First-principles data

Compound	Symmetry	Method	Result	experiment
alpha-dicesium molybdate	Pnma	r2SCAN meta-GGA	modulus of rigidity (G) 7.9 GPa; Young's modulus 21.2 GPa; Poisson ratio 0.34; mass per unit volume 4.35 g/cc; bulk modulus 21.7 GPa; universal anisotropy 1.6	density = 4.36 g/cm³ (orthorhombic, ceramic, 298 K, theoretical density from X-ray lattice parameters, powder XRD)
CoCuSe$_4$	P2$_1$/c	r2SCAN meta-GGA	mean atomic volume 17.9 Å3/atom	-
BiSb$_3$Se$_2$Y$_6$	C2/m	r2SCAN+rVV10	DOS at the Fermi level 0.30 per eV per atom	-
Ag$_3$Ga$_4$Sr$_2$Zn	P$\bar{4}$m2	r2SCAN meta-GGA	ħω_p 5.36 eV; root mean square (RMS) electron velocity on the Fermi surface 7.39 ×10⁵ m/s; ρλ 13.1 ×10⁻¹⁶ Ω m²; ħω_p,min 3.86 eV; largest principal value of ω$_p$ 5.97 eV; product of resistivity and electron mean free path along the most favourable axis 10.5 ×10⁻¹⁶ Ω m²	-
F$_{12}$Ga$_3$RbTl$_2$	R$\bar{3}$m	r2SCAN shifted to the HSE06 gap	n$_o$(589 nm) 1.59; refractive index at 589 nm for light polarized along c 1.61	-
AsF$_2$OSbSr$_2$Ti$_2$	I4mm	r2SCAN meta-GGA	K$_0$ 76 GPa	-
α-NaFeO2-type HfN$_2$Sr	-	GW (G₀W₀@r2SCAN)	calculated bandgap 1.18 eV	-
Ag$_5$AlAu$_4$	P$\bar{1}$	r2SCAN meta-GGA	DOS at the Fermi level 0.26 per eV per atom	-
HgSSn	Cmcm	r2SCAN+rVV10	elastic constant C$_{11}$ 49.1 GPa; elastic constant C$_{12}$ 26.7 GPa; elastic constant C$_{13}$ 14.1 GPa; elastic constant C$_{22}$ 25.7 GPa; elastic constant C$_{23}$ 17.1 GPa; elastic constant C$_{33}$ 74.8 GPa	-
tricalcium tellurate	R3	r2SCAN shifted to the HSE06 gap	long-wavelength limit of the optical refractive index n$_∞$ 1.81; high-frequency dielectric constant 3.26; refractive index at 589 nm 1.83; zero-frequency electronic birefringence Δn(0) 0.021; birefringence at 589 nm 0.022; Abbe value 48	-
ScY$_5$	Cm	r2SCAN meta-GGA	electric field gradient V$_{zz}$ at Sc -0.35 ×10²¹ V/m²; EFG asymmetry parameter η at the Sc site 0.71; abs(C$_Q$) for Sc 1.85 MHz; highest NQR transition frequency for Sc 0.375 MHz	-
ordered Na$_{0.8}$Li$_{0.2}$Cl	C2/m	HSE06 hybrid DFT	calculated bandgap 6.69 eV	-